formula & case & theory & remark & energy of the pre-reaction complex relative to the gas-phase molecule and the bare glass [eV] \\
\hline
non-crystalline SiCN hydrogenated to 39 at.% H (cell formula Si$_{36}$N$_{22}$C$_{28}$H$_{54}$) & reaction Si-H + HF → Si-F + H2 of one molecule with one Si-H bond, at one Si–H bond of length 1.5 Å chosen for a low saddle-point energy, with nearest neighbours 1 H, 2 N and 1 C for the attacked atom and 1 Si for the leaving atom & PBE0-D3(BJ) on r²SCAN+rVV10 geometries & not checked against measurements; the glass is a bond-switching model & -0.30 \\
amorphous SiO2 with one OH group to six Si (modelled as Si36O75H6) & reaction Si-OH + NH3 → Si-NH2 + H2O of one molecule with one Si-OH bond, at one 1.61 Å bond picked as typical, with the attacked Si bonded to 4 O, and the leaving O to 1 H and 1 Si at an angle of 125° to the bond & r²SCAN+rVV10 & not checked against measurements; the glass is a bond-switching model & -0.18 \\
Si$_{22}$C$_{22}$O$_{33}$H$_{66}$ model of organosilicate glass (SiCOH) with a methyl-to-silicon ratio of 1 & reaction Si-CH3 + NH3 → Si-NH2 + CH4 of one molecule with one Si-CH3 bond, one bond chosen as representative, 1.85 Å long, coordination 3 O + 1 C at the attacked Si and 3 H + 1 Si at the leaving C, angles to the bond at that C 110°, 111°, 112° & r²SCAN on r²SCAN+rVV10 geometries & not checked against measurements; the glass is a bond-switching model & 0.32 \\
porous carbon-doped oxide (SiCOH) with a methyl-to-silicon ratio of 2:3 (Si$_{27}$C$_{18}$O$_{45}$H$_{54}$ supercell) & reaction Si-CH3 + HF → Si-F + CH4 of one molecule with one Si-CH3 bond, at one 1.84 Å bond picked for a low transition state, with the attacked Si bonded to O at 1.62, O at 1.62, O at 1.63 and C at 1.84 Å, and the leaving C to H at 1.09, H at 1.10, H at 1.10 and Si at 1.84 Å at angles of 110°, 111° and 111° to the bond & r²SCAN+rVV10 & not checked against measurements; the glass is a bond-switching model & -0.47 \\
SiCO glass without hydrogen (carbon content 9 at.%, represented by Si$_{42}$C$_{10}$O$_{64}$) & reaction Si-C + H2 → Si-H + H-C of one molecule with one Si-C bond, for one 2.05 Å bond picked to give a low-energy transition state, where C bonded to 4 Si (at 100°, 101° and 113° to the bond) is displaced from Si bonded to 2 O and 2 C & r²SCAN+rVV10 & not checked against measurements; the glass is a bond-switching model & -0.11 \\
amorphous hydrogenated silicon carbide (a-SiC:H) containing 42 at.% hydrogen (Si$_{40}$C$_{44}$H$_{60}$ model) & reaction Si-Si + HCl → Si-Cl + H-Si of one molecule with one Si-Si bond, at one 2.39 Å bond picked as typical, with the attacked Si bonded to 2 C and 2 Si, and the leaving Si to 1 H, 2 C and 1 Si at angles of 98°, 116° and 116° to the bond & PBE0-D3(BJ) on r²SCAN+rVV10 geometries & not checked against measurements; the glass is a bond-switching model & 0.06 \\
SiO$_2$ glass & reaction Si-O + H2O → Si-OH + H-O of one molecule with one Si-O bond, a single typical 1.63 Å bond between the attacked Si (bound to 4 O) and the leaving O (bound to 2 Si, bond angle 142°) & rev-vdW-DF2 on r²SCAN+rVV10 geometries & not checked against measurements; a learned potential made the glass & -0.37 \\
amorphous hydrogenated silicon nitride (SiN:H) with 20 atomic percent hydrogen (simulation cell Si$_{44}$N$_{62}$H$_{26}$) & reaction Si-N + CH3OH → Si-OCH3 + H-N of one molecule with one Si-N bond, single representative site, r(Si–N) = 1.76 Å, 4 N on the attacked Si, 1 H + 2 Si on the leaving N, angles to the bond 103°/121° & r²SCAN on r²SCAN+rVV10 geometries & not checked against measurements; the glass is a bond-switching model; other bonds change too & 1.26 \\
amorphous HfO2 & reaction Hf-O + CH3OH → Hf-OCH3 + H-O of one molecule with one Hf-O bond, at one 2.2 Å bond picked as typical, with the attacked Hf bonded to 8 O, and the leaving O to 3 Hf at angles of 103° and 144° to the bond & r²SCAN on r²SCAN+rVV10 geometries & not checked against measurements; a learned potential made the glass; other bonds change too; the search is unsure in glasses with a metal & 2.82 \\
amorphous SiOCN containing 11 atomic percent hydrogen (modeled as Si$_{40}$O$_{40}$N$_{18}$C$_{10}$H$_{14}$) & reaction Si-N + HF → Si-F + H-N of one molecule with one Si-N bond, for one typical Si–N bond of length 1.72 Å, Si bound to 2 O and 2 N, departing N bound to 3 Si, Si–N–Si angles of 118° and 118° to this bond & PBE0-D3(BJ) on r²SCAN+rVV10 geometries & not checked against measurements; the glass is a bond-switching model & -0.15 \\